{"formula": "gamma-Rh₂SrAs₂", "xc": "GGA-PBEsol", "density of states within about 0.2 eV of the Fermi level [states/eV per atom]": 0.640}